Calculated properties

Zn(CH2)(CH3) + NH3 abstraction channel of the gas-phase Zn(CH3)2 + NH2 reaction by transition-state theory with Eckart tunneling on PBE0-D3(BJ)//ωB97X-D3(BJ) => log10 of the rate constant in cm³ molecule⁻¹ s⁻¹ (100 °C, high-pressure limit) -14.4, log10 of the rate constant in cm³ molecule⁻¹ s⁻¹ (200 °C, high-pressure limit) -14.1, log10 of the rate constant in cm³ molecule⁻¹ s⁻¹ (300 °C, high-pressure limit) -13.8, log10 of the rate constant in cm³ molecule⁻¹ s⁻¹ (400 °C, high-pressure limit) -13.6
the intermediate in the aqueous cleavage of the In-P bond of In(OH)2(H2O)-PH2 (a cluster model of InP) by OH⁻, 1 further explicit water, etchant at 1 mol/L, hydrolysis; at this point: with the bond broken and no new group other than water on the metal by ωB97M-V/SMD//B3LYP-D4 => In-P Wiberg bond order (bond to the leaving group) 0.04, intrinsic atomic orbital charge on the central In 1.57 e, intrinsic atomic orbital charge on the leaving P -0.68 e
thermal ALD of NiAl on Al-terminated NiAl(100) from Ni(iPr-amd)2, then Al(CH3)3, doses: 10 Pa for 2 s then 100 Pa for 10 s, with 5 s purges, iPr-amd: N,N'-diisopropylacetamidinate by a mean-field microkinetic model on r²SCAN+rVV10//rev-vdW-DF2 (worse than guessing on published processes) (remark: this model missed its lab check; the model has no sink for the precursor's carbon, so any that stays limits growth; no growth of NiAl, with solid C favoured; that may be false, as this functional puts deposition too far uphill) => net Al growth per cycle (100 °C) 0.00 atoms/nm², net Ni growth per cycle (100 °C) 0.00 atoms/nm²
the gas-phase ligand exchange SnCl2 + SiH3N(CH3)2 → Sn(N(CH3)2)Cl + SiH3Cl by collision-limit rate theory on CCSD(T)//ωB97X-D3(BJ) (remark: not checked against measurements; no saddle was found, and the real rate may be far lower) => log10 of an upper bound on the rate constant in cm³ molecule⁻¹ s⁻¹ (100 °C, high-pressure limit) -13.4, log10 of an upper bound on the rate constant in cm³ molecule⁻¹ s⁻¹ (200 °C, high-pressure limit) -12.7, log10 of an upper bound on the rate constant in cm³ molecule⁻¹ s⁻¹ (300 °C, high-pressure limit) -12.3, log10 of an upper bound on the rate constant in cm³ molecule⁻¹ s⁻¹ (400 °C, high-pressure limit) -11.9